Computed values

GFN1-xTB (tight binding) gives SiGeC3 (Cm) (remark: doubtful: the cell and its end members may not have kept one structure) an E_mix (ref. Si2C3 and Ge2C3, both C2/m) of -22.04 meV per atom.